Calculated properties

Q: What does SevenNet-l3i5 (machine-learned potential) give for MgLaCu2Ge2 in P-3m1?
A: The lowest zone-center optical phonon frequency (negative if imaginary) is 77.72 cm-1.